DFT results

Formula & Space group & Case & Theory & Remark & Result \\
\hline
triclinic Al$_{3}$TiO$_{6}$ & No. 1 & - & r2SCAN+U & - & formation energy -3.29 eV/atom \\
hexagonal ScNi$_{2}$Al$_{2}$Si & No. 189 & - & DFT (r2SCAN) & - & net magnetic moment 0.00 μB/atom \\
orthorhombic Rb$_{3}$Al$_{2}$(NO$_{2}$)F$_{10}$ & No. 25 & - & derived from DFT (r2SCAN) & - & band gap of the r2SCAN run from which G0W0 starts 2.03 eV \\
monoclinic TcCoSi$_{2}$ & No. 4 & no spin & DFT (r2SCAN) & - & formation energy -0.45 eV/atom \\
triclinic Ba$_{2}$Fe$_{2}$O$_{5}$ & No. 1 & (100) face & DFT (r2SCAN) & may be polar & surface energy 0.86 J/m2 \\
monoclinic LaCr$_{3}$ & No. 12 & compare: elements & BEEF-vdW & - & formation energy in BEEF-vdW 0.382 eV per atom; spread of the formation energy over BEEF-vdW's ensemble 0.235 eV per atom \\
MgAl3GeN5 & P21 & - & DFT (r2SCAN) & - & volume 10.9 Å³/atom \\
rhombohedral ScAl$_{3}$Mo$_{4}$O$_{12}$ & No. 148 & - & r2SCAN+U & - & volume 10.6 Å³/atom \\
CaMgCoSnS₄ & Pm & - & DFT (r2SCAN) & - & largest atomic moment 2.30 μB; magnetisation 0.00 T \\
tetragonal Sr$_{2}$FeGaAsO$_{3}$ & No. 129 & - & DFT (r2SCAN) & - & shear modulus 58 GPa; Young's modulus 145 GPa \\
orthorhombic ordered Sc$_{0.5}$Ga$_{0.5}$N & No. 31 & - & DFT (r2SCAN) & - & formation energy -1.32 eV/atom \\
orthorhombic Cr$_{2}$InAs$_{3}$ & No. 31 & - & r2SCAN+rVV10 & - & formation energy -0.31 eV/atom \\